Computed values

According to AM05, MoBr3 (molybdenum tribromide) (Pm-3m, no. 221) (remark: not the ground state; doubtful) has a density of states within about 0.2 eV of the Fermi level of 1.266 states/eV per atom, a mean Fermi velocity of 4.064 10⁵ m/s and a largest spin moment on one atom of 0.001 μB.
At the r2SCAN meta-GGA level, TiIr2Al5 (I4/mmm, no. 139) shows a density of states within about 0.2 eV of the Fermi level of 0.390 states/eV per atom, a shear modulus (Hill average) of 98.85 GPa, a Young's modulus (Hill average) of 243.5 GPa, an elastic constant C11 of 280.2 GPa, an elastic constant C12 of 104.7 GPa and an elastic constant C13 of 94.33 GPa.